Simulation summary

Q: What does r²SCAN+rVV10 give for an antipolar o-HfO2 (100) film (Pbca, freestanding, 6 cation layers thick) (1 adsorbed HCl per face per 26 Å² surface unit cell, indices based on a 10.0 × 5.2 × 5.0 Å unit cell) (remark: not checked against measurements)?
A: The spacing between cation layers 1 and 2 (counted from the surface, mean of both faces) is 2.291 Å, the spacing between cation layers 2 and 3 (counted from the surface, mean of both faces) is 2.689 Å and the spacing between cation layers 3 and 4 (counted from the surface, mean of both faces) is 2.297 Å.

Task: estimate the r²SCAN+rVV10 result for an m-ZrO2 (011) slab in vacuum (P21/c, 8 cation layers) (HCl uptake: 1 per 38 Å² per face) (remark: not checked against measurements).
Answer: spacing between cation layers 1 and 2 (counted from the surface, mean of both faces) 1.427 Å, spacing between cation layers 2 and 3 (counted from the surface, mean of both faces) 2.204 Å, spacing between cation layers 3 and 4 (counted from the surface, mean of both faces) 1.537 Å and spacing between cation layers 4 and 5 (counted from the surface, mean of both faces) 2.164 Å